Calculated properties

crystal  system  method  remark  result
4-atom Nb cluster on a free-standing MoS2 monolayer with 1/16 of the top-layer S atoms removed  lowest-energy 3D or upright configuration  r2SCAN+rVV10  -  shortest Nb-Nb distance within the cluster 2.26 Å; shortest distance to a surface S atom 2.45 Å; net Bader charge on the cluster 1.77 e; net Hirshfeld spin moment on the cluster 0.0 μB; adhesion energy against the free cluster frozen in this shape (positive if bound) 8.16 eV
a-In–Ga–Zn–O with cation ratio In:Ga:Zn = 2:3:1  O atom (bonded to 2 In and 1 Ga; 3.39 Å from the defect) at an O vacancy holding one H (charge +1; as H on metal; the missing O was bonded to 1 In and 2 Ga; nearest metals Ga at 1.8 Å, In at 2.2 Å, Ga at 2.5 Å, Ga at 3.4 Å and Ga at 3.8 Å)  HSE06 on r2SCAN geometries  such values missed their lab check; a learned potential made the glass  quadrupole coupling C_Q of ¹⁷O -3.52 MHz
amorphous gallium zinc oxide with an atomic Ga:Zn ratio of 1:1  O atom (bonded to 2 Ga and 1 Zn; 3.42 Å from the defect) at an O vacancy holding one H (charge -1; as H on metal; the missing O was bonded to 1 Ga and 2 Zn; nearest metals Zn at 1.5 Å, Zn at 2.1 Å, Ga at 2.7 Å, Ga at 2.9 Å and Ga at 3.4 Å)  r2SCAN  such values missed their lab check; a learned potential made the glass; metals trap two of the electrons  quadrupole coupling C_Q of ¹⁷O 4.82 MHz; field-gradient asymmetry η 0.62
amorphous indium gallium oxide with an atomic In:Ga ratio of 1:2  O atom (bonded to 3 Ga; 2.72 Å from the defect) at interstitial H (charge -1; as a hydroxyl; nearest metals Ga at 2.4 Å, Ga at 2.4 Å, Ga at 2.5 Å, Ga at 2.7 Å and In at 2.9 Å)  HSE06 on r2SCAN geometries  such values missed their lab check; a learned potential made the glass; metals trap two of the electrons, and in HSE06 such forms are almost never as stable as charge +1; includes a lasting rearrangement of the glass  quadrupole coupling C_Q of ¹⁷O 6.20 MHz
hydrolysis of the Si–Ge bond in the SiGe cluster model SiF3-Ge(GeH3)3 by H2O in aqueous solution  model with 3 extra explicit waters, reacting associatively in pure water  ωB97M-V/C-PCM//B3LYP-D4  this method missed its lab check  Gibbs energy of the reactant complex relative to the separated reactants (25 °C) 28.7 kJ/mol; Gibbs energy of the first transition state relative to the separated reactants (Si-O forms and H transfer, 25 °C) 50.4 kJ/mol; Gibbs energy of the first intermediate relative to the separated reactants (adduct, 25 °C) 32.6 kJ/mol; Gibbs energy of the second transition state relative to the separated reactants (Si-Ge breaks, 25 °C) 88.5 kJ/mol; Gibbs energy of the second intermediate relative to the separated reactants (with the bond broken and a new group on the center, 25 °C) 64.8 kJ/mol; Gibbs energy of the product complex relative to the separated reactants (25 °C) -51.5 kJ/mol
amorphous indium gallium oxide with an atomic In:Ga ratio of 1:5  Ga atom (bonded to 5 O; to 4 O without the defect; 2.72 Å from the defect) at interstitial H (charge -1; as a hydroxyl; nearest metals Ga at 2.4 Å, Ga at 2.5 Å, Ga at 2.5 Å, Ga at 2.7 Å and Ga at 2.8 Å)  r2SCAN  not checked against measurements; a learned potential made the glass; metals trap two of the electrons, and in HSE06 such forms are almost never as stable as charge +1; without the cell's charged background, about 0.2 eV higher per unit of positive charge; with the core hole its sign may differ  initial-state Ga 1s binding-energy shift (relative to its element's mean in the defect-free film) 0.03 eV; initial-state Ga 1s binding-energy shift (relative to the same atom without the defect) -0.41 eV
zircon-type HfSiO4  substitutional Mn impurity at the Hf site (MnHf), μ_tot(q = +2) = 5 μB, μ_tot(q = +1) = 4 μB  HSE06  the spin is unsure; one vibration describes it poorly; from an extrapolated curve; such values missed their lab check  Huang Rhys factor (charge +2, from the geometry of charge +1) 42
(CH3)2NNH2* dissociation to CH3N(CH2)NH2* and H* on Ir(111) with 1.9 preadsorbed methylcyclopentadienyl groups per nm²  1.61 nm² surface supercell  rev-vdW-DF2  -  C-H distance in the transition state (breaking bond) 1.53 Å; magnitude of the transition state's imaginary frequency (rigid slab) 820 cm-1; net Bader charge on the adsorbate in the transition state 0.21 e; zero-point correction to the forward barrier -0.13 eV